{"compound": "AgCoB", "space_group": "P4/nmm, tetragonal", "method": "PBEsol", "elastic stiffness c33 [GPa]": 222.8, "elastic stiffness c44 [GPa]": 31.95, "intraband plasma frequency ωp (isotropic average) [eV]": 4.537, "intraband plasma energy for polarisation parallel to the basal plane [eV]": 4.656, "unscreened plasma frequency along c [eV]": 4.289, "product of resistivity and electron mean free path, averaged over directions [10⁻¹⁶ Ω m²]": 11.97}
{"compound": "chalcopyrite MgSnP2", "method": "r²SCAN", "elastic stiffness c33 [GPa]": 86.36, "elastic stiffness c44 [GPa]": 41.99, "Poisson's ratio from the Hill-averaged bulk and shear moduli": 0.297, "polycrystalline longitudinal elastic wave velocity vl [km s⁻¹]": 5.500, "polycrystalline transverse sound velocity [km s⁻¹]": 2.958, "Debye temperature (elastic) [K]": 336.5}
{"compound": "AlB4N5", "space_group": "I-4m2", "method": "PBEsol", "elastic stiffness c33 [GPa]": 680.3, "elastic stiffness c44 [GPa]": 278.2, "Poisson's ratio from the Hill-averaged bulk and shear moduli": 0.182, "calculated Vickers hardness (empirical relation) [GPa]": 40.45, "polycrystalline longitudinal elastic wave velocity vl [km s⁻¹]": 14.06, "polycrystalline transverse sound velocity [km s⁻¹]": 8.764}
{"compound": "FrRb2Ag3P2", "space_group": "R-3m, rhombohedral", "method": "PBEsol", "elastic stiffness c33 [GPa]": 46.29, "elastic stiffness c44 [GPa]": 14.25, "Poisson's ratio from the Hill-averaged bulk and shear moduli": 0.298, "polycrystalline longitudinal elastic wave velocity vl [km s⁻¹]": 2.716, "polycrystalline transverse sound velocity [km s⁻¹]": 1.456, "Debye temperature (elastic) [K]": 158.4}
{"compound": "Ti3S5Se", "space_group": "P3m1, trigonal", "method": "rVV10", "elastic stiffness c33 [GPa]": 46.28, "elastic stiffness c44 [GPa]": 6.04, "Poisson's ratio from the Hill-averaged bulk and shear moduli": 0.307}
{"compound": "ScCu3In2O6", "space_group": "P-3m1, trigonal", "method": "PBEsol", "elastic stiffness c33 [GPa]": 357.4, "elastic stiffness c44 [GPa]": 18.55, "Poisson's ratio from the Hill-averaged bulk and shear moduli": 0.368, "polycrystalline longitudinal elastic wave velocity vl [km s⁻¹]": 5.742, "polycrystalline transverse sound velocity [km s⁻¹]": 2.621, "Debye temperature (elastic) [K]": 371.6}
{"compound": "Nb4Ru", "space_group": "R-3m, rhombohedral", "method": "PBEsol", "elastic stiffness c33 [GPa]": 304.8, "elastic stiffness c44 [GPa]": 95.80, "maximum zone-centre phonon frequency ω_max of the modelled cell [cm-1]": 243.7, "Poisson's ratio from the Hill-averaged bulk and shear moduli": 0.332, "polycrystalline longitudinal elastic wave velocity vl [km s⁻¹]": 5.841, "polycrystalline transverse sound velocity [km s⁻¹]": 2.929}
{"compound": "ZrTiGe2Sb2", "space_group": "P4mm, tetragonal", "method": "PBEsol", "elastic stiffness c33 [GPa]": 223.0, "elastic stiffness c44 [GPa]": 89.42, "intraband plasma frequency ωp (isotropic average) [eV]": 4.015, "intraband plasma energy for polarisation parallel to the basal plane [eV]": 4.657, "product of resistivity and electron mean free path, averaged over directions [10⁻¹⁶ Ω m²]": 18.31, "ρ0λ within the basal plane [10⁻¹⁶ Ω m²]": 13.67}
{"compound": "NaGeAs", "space_group": "R3m", "method": "PBEsol", "elastic stiffness c33 [GPa]": 54.46, "elastic stiffness c44 [GPa]": 14.43, "Poisson's ratio from the Hill-averaged bulk and shear moduli": 0.242, "polycrystalline longitudinal elastic wave velocity vl [km s⁻¹]": 4.105, "polycrystalline transverse sound velocity [km s⁻¹]": 2.395, "Debye temperature (elastic) [K]": 276.4}
{"compound": "KGdPo2", "space_group": "P63/mmc", "method": "PBEsol", "elastic stiffness c33 [GPa]": 41.09, "elastic stiffness c44 [GPa]": 15.98, "maximum spin magnetic moment on a single atom [μ_B]": 6.930, "Poisson's ratio from the Hill-averaged bulk and shear moduli": 0.264, "polycrystalline longitudinal elastic wave velocity vl [km s⁻¹]": 2.561, "polycrystalline transverse sound velocity [km s⁻¹]": 1.451}
{"compound": "Ti6AgSb2", "space_group": "P-62m, hexagonal", "method": "PBEsol", "elastic stiffness c33 [GPa]": 155.6, "elastic stiffness c44 [GPa]": 71.29, "Poisson's ratio from the Hill-averaged bulk and shear moduli": 0.310, "polycrystalline longitudinal elastic wave velocity vl [km s⁻¹]": 5.521, "polycrystalline transverse sound velocity [km s⁻¹]": 2.898, "Debye temperature (elastic) [K]": 369.0}
{"compound": "Al4P2AsSb", "space_group": "R3m, rhombohedral", "method": "PBEsol", "elastic stiffness c33 [GPa]": 142.5, "elastic stiffness c44 [GPa]": 33.30, "Poisson's ratio from the Hill-averaged bulk and shear moduli": 0.272, "calculated Vickers hardness (empirical relation) [GPa]": 5.835, "polycrystalline longitudinal elastic wave velocity vl [km s⁻¹]": 6.116, "polycrystalline transverse sound velocity [km s⁻¹]": 3.421}
{"compound": "Ti3Co2Ga", "space_group": "P4/mmm, tetragonal", "method": "PBEsol", "elastic stiffness c33 [GPa]": 238.5, "elastic stiffness c44 [GPa]": 58.58, "Poisson's ratio from the Hill-averaged bulk and shear moduli": 0.356, "polycrystalline longitudinal elastic wave velocity vl [km s⁻¹]": 5.814, "polycrystalline transverse sound velocity [km s⁻¹]": 2.751, "Debye temperature (elastic) [K]": 386.8}
{"compound": "TaNi2Si2", "space_group": "I4/mmm, tetragonal", "method": "PBEsol", "elastic stiffness c33 [GPa]": 337.5, "elastic stiffness c44 [GPa]": 90.72, "Poisson's ratio from the Hill-averaged bulk and shear moduli": 0.330, "polycrystalline longitudinal elastic wave velocity vl [km s⁻¹]": 5.937, "polycrystalline transverse sound velocity [km s⁻¹]": 2.992, "Debye temperature (elastic) [K]": 429.4}
{"compound": "Ti4N3", "space_group": "I4/mmm", "method": "PBEsol", "elastic stiffness c33 [GPa]": 458.2, "elastic stiffness c44 [GPa]": 143.1, "Poisson's ratio from the Hill-averaged bulk and shear moduli": 0.276, "polycrystalline longitudinal elastic wave velocity vl [km s⁻¹]": 8.993, "polycrystalline transverse sound velocity [km s⁻¹]": 5.002, "Debye temperature (elastic) [K]": 756.5}
{"compound": "LaIrAl", "space_group": "P-62m", "method": "PBEsol", "elastic stiffness c33 [GPa]": 177.1, "elastic stiffness c44 [GPa]": 47.87, "Poisson's ratio from the Hill-averaged bulk and shear moduli": 0.356, "polycrystalline longitudinal elastic wave velocity vl [km s⁻¹]": 4.023, "polycrystalline transverse sound velocity [km s⁻¹]": 1.900, "Debye temperature (elastic) [K]": 233.2}
{"compound": "Li2TlAsS4", "space_group": "I-42m, tetragonal", "method": "PBEsol", "elastic stiffness c33 [GPa]": 33.49, "elastic stiffness c44 [GPa]": 11.74, "Poisson's ratio from the Hill-averaged bulk and shear moduli": 0.300, "polycrystalline longitudinal elastic wave velocity vl [km s⁻¹]": 3.512, "polycrystalline transverse sound velocity [km s⁻¹]": 1.877, "Debye temperature (elastic) [K]": 223.9}
{"compound": "Ta3Cu2", "space_group": "I4/mmm, tetragonal", "method": "PBEsol", "elastic stiffness c33 [GPa]": 308.9, "elastic stiffness c44 [GPa]": 82.95, "Poisson's ratio from the Hill-averaged bulk and shear moduli": 0.336, "polycrystalline longitudinal elastic wave velocity vl [km s⁻¹]": 4.499, "polycrystalline transverse sound velocity [km s⁻¹]": 2.234, "Debye temperature (elastic) [K]": 300.6}
{"compound": "ZnPd5As", "space_group": "P4/mmm", "method": "PBEsol", "elastic stiffness c33 [GPa]": 230.3, "elastic stiffness c44 [GPa]": 76.60, "Poisson's ratio from the Hill-averaged bulk and shear moduli": 0.344, "polycrystalline longitudinal elastic wave velocity vl [km s⁻¹]": 4.934, "polycrystalline transverse sound velocity [km s⁻¹]": 2.405, "Debye temperature (elastic) [K]": 325.9}
{"compound": "PbSi3Ge4", "space_group": "P3m1, trigonal", "method": "PBEsol", "elastic stiffness c33 [GPa]": 129.7, "elastic stiffness c44 [GPa]": 30.46, "Poisson's ratio from the Hill-averaged bulk and shear moduli": 0.283, "polycrystalline longitudinal elastic wave velocity vl [km s⁻¹]": 4.625, "polycrystalline transverse sound velocity [km s⁻¹]": 2.544, "Debye temperature (elastic) [K]": 294.9}
{"compound": "BaPtCu4", "space_group": "P-6m2", "method": "PBEsol", "elastic stiffness c33 [GPa]": 191.4, "elastic stiffness c44 [GPa]": 48.77, "intraband plasma frequency ωp (isotropic average) [eV]": 3.675, "intraband plasma energy for polarisation parallel to the basal plane [eV]": 3.305, "unscreened plasma frequency along c [eV]": 4.321, "product of resistivity and electron mean free path, averaged over directions [10⁻¹⁶ Ω m²]": 22.29}
{"compound": "V5WC3", "space_group": "P3m1, trigonal", "method": "PBEsol", "elastic stiffness c33 [GPa]": 471.9, "elastic stiffness c44 [GPa]": 91.64, "Poisson's ratio from the Hill-averaged bulk and shear moduli": 0.276, "polycrystalline longitudinal elastic wave velocity vl [km s⁻¹]": 7.301, "polycrystalline transverse sound velocity [km s⁻¹]": 4.062, "Debye temperature (elastic) [K]": 607.5}
{"compound": "CaBi2SnO6", "space_group": "R3, rhombohedral", "method": "HSE12", "elastic stiffness c33 [GPa]": 77.50, "elastic stiffness c44 [GPa]": 28.73, "Poisson's ratio from the Hill-averaged bulk and shear moduli": 0.271, "polycrystalline longitudinal elastic wave velocity vl [km s⁻¹]": 3.653, "polycrystalline transverse sound velocity [km s⁻¹]": 2.049, "Debye temperature (elastic) [K]": 275.3}
{"compound": "CaYTiPt2", "space_group": "I-4m2", "method": "HSE06", "elastic stiffness c33 [GPa]": 129.0, "elastic stiffness c44 [GPa]": 21.10, "Poisson's ratio from the Hill-averaged bulk and shear moduli": 0.388, "polycrystalline longitudinal elastic wave velocity vl [km s⁻¹]": 3.943, "polycrystalline transverse sound velocity [km s⁻¹]": 1.688, "Debye temperature (elastic) [K]": 199.9}
{"compound": "BaAg2PtAu", "space_group": "I4mm, tetragonal", "method": "PBEsol", "elastic stiffness c33 [GPa]": 133.1, "elastic stiffness c44 [GPa]": 24.39, "intraband plasma frequency ωp (isotropic average) [eV]": 4.399, "intraband plasma energy for polarisation parallel to the basal plane [eV]": 4.048, "unscreened plasma frequency along c [eV]": 5.028, "product of resistivity and electron mean free path, averaged over directions [10⁻¹⁶ Ω m²]": 18.66}
{"compound": "CaTiB4", "space_group": "P6/mmm, hexagonal", "method": "HSE06", "elastic stiffness c33 [GPa]": 365.0, "elastic stiffness c44 [GPa]": 149.3, "Poisson's ratio from the Hill-averaged bulk and shear moduli": 0.127, "polycrystalline longitudinal elastic wave velocity vl [km s⁻¹]": 10.87, "polycrystalline transverse sound velocity [km s⁻¹]": 7.108, "Debye temperature (elastic) [K]": 1073}
{"compound": "BaLaGa2Ge2", "space_group": "P-3m1, trigonal", "method": "PBEsol", "elastic stiffness c33 [GPa]": 80.19, "elastic stiffness c44 [GPa]": 50.10, "intraband plasma frequency ωp (isotropic average) [eV]": 3.312, "intraband plasma energy for polarisation parallel to the basal plane [eV]": 3.480, "unscreened plasma frequency along c [eV]": 2.948, "product of resistivity and electron mean free path, averaged over directions [10⁻¹⁶ Ω m²]": 21.18}
{"compound": "RbCdP", "space_group": "P-6m2, hexagonal", "method": "PBEsol", "elastic stiffness c33 [GPa]": 40.23, "elastic stiffness c44 [GPa]": 11.70, "Poisson's ratio from the Hill-averaged bulk and shear moduli": 0.247, "polycrystalline longitudinal elastic wave velocity vl [km s⁻¹]": 3.692, "polycrystalline transverse sound velocity [km s⁻¹]": 2.140, "Debye temperature (elastic) [K]": 229.0}
{"compound": "ScAl4N5", "space_group": "I-4m2, tetragonal", "method": "PBEsol", "elastic stiffness c33 [GPa]": 262.2, "elastic stiffness c44 [GPa]": 92.07, "Poisson's ratio from the Hill-averaged bulk and shear moduli": 0.309, "polycrystalline longitudinal elastic wave velocity vl [km s⁻¹]": 9.459, "polycrystalline transverse sound velocity [km s⁻¹]": 4.969, "Debye temperature (elastic) [K]": 740.2}
{"compound": "GeSi7C2", "space_group": "R3m, rhombohedral", "method": "r²SCAN", "elastic stiffness c33 [GPa]": 288.8, "elastic stiffness c44 [GPa]": 69.81, "Poisson's ratio from the Hill-averaged bulk and shear moduli": 0.227, "calculated Vickers hardness (empirical relation) [GPa]": 11.14, "polycrystalline longitudinal elastic wave velocity vl [km s⁻¹]": 8.388, "polycrystalline transverse sound velocity [km s⁻¹]": 4.986}
{"compound": "Mg4SSe2Te", "space_group": "P-4m2", "method": "PBEsol", "elastic stiffness c33 [GPa]": 51.92, "elastic stiffness c44 [GPa]": 20.21, "Poisson's ratio from the Hill-averaged bulk and shear moduli": 0.363, "polycrystalline longitudinal elastic wave velocity vl [km s⁻¹]": 4.520, "polycrystalline transverse sound velocity [km s⁻¹]": 2.098, "Debye temperature (elastic) [K]": 235.1}
{"compound": "ScCo2ZnGe2", "space_group": "P-3m1", "method": "PBEsol", "elastic stiffness c33 [GPa]": 174.9, "elastic stiffness c44 [GPa]": 66.08, "intraband plasma frequency ωp (isotropic average) [eV]": 4.141, "intraband plasma energy for polarisation parallel to the basal plane [eV]": 4.518, "unscreened plasma frequency along c [eV]": 3.258, "product of resistivity and electron mean free path, averaged over directions [10⁻¹⁶ Ω m²]": 12.44}